{"formula": "trigonal Te", "case": "under uniaxial strain of +3% in the [1-100] direction", "xc": "r2SCAN+D3(BJ)", "lowest optical phonon at the zone centre (negative if imaginary) [cm⁻¹]": 87.59}
{"formula": "Cu2AgIn", "sg": "F-43m", "case": "same cell size and shape as Li2AgIn", "xc": "r²SCAN", "lowest optical phonon at the zone centre (negative if imaginary) [cm⁻¹]": 33.39}
{"formula": "Mg7ZnSe8", "sg": "Cmmm", "xc": "MACE-MPA-0 (machine-learned potential)", "lowest optical phonon at the zone centre (negative if imaginary) [cm⁻¹]": 56.46}
{"formula": "BiTeCl", "sg": "P63mc", "case": "+0.75% uniaxial strain along [0001]", "xc": "MACE-MPA-0+D3(BJ) (machine-learned potential)", "lowest optical phonon at the zone centre (negative if imaginary) [cm⁻¹]": 23.48}
{"formula": "MgSnAs2", "sg": "Ima2", "xc": "MACE-MPA-0 (machine-learned potential)", "lowest optical phonon at the zone centre (negative if imaginary) [cm⁻¹]": -86.37}
{"formula": "AlSb", "sg": "F-43m", "case": "-2.4% uniaxial strain along [110], other dimensions held", "experiment": "unstrained AlSb (F-43m): electronic permittivity 10.2 (optical dielectric constant)", "xc": "r²SCAN", "lowest optical phonon at the zone centre (negative if imaginary) [cm⁻¹]": 319.8, "mean electronic relative permittivity": 10.09}
{"formula": "NiAs-type PdSb", "xc": "GGA-PBE", "lowest optical phonon at the zone centre (negative if imaginary) [cm⁻¹]": 79.29}
{"formula": "Ga6PN5", "sg": "P31m", "xc": "GGA-PBEsol", "lowest optical phonon at the zone centre (negative if imaginary) [cm⁻¹]": 120.1, "mean electronic relative permittivity": 7.073, "long-wavelength refractive index (mean over directions)": 2.659}